Calculated properties

Task: estimate the transition-state theory on r2SCAN+rVV10 result for a single Ru adatom on 1.5% biaxially tensile-strained Cu(100) (remark: not checked against measurements; the prefactor is assumed, and may be tenfold off).
Answer: rate constant kex(25 °C) per path for exchange with a surface atom 140 s⁻¹, rate constant kex(100 °C) per path for exchange with a surface atom 18000 s⁻¹, rate constant kex(250 °C) per path for exchange with a surface atom 4.3e+06 s⁻¹ and rate constant kex(400 °C) per path for exchange with a surface atom 9.2e+07 s⁻¹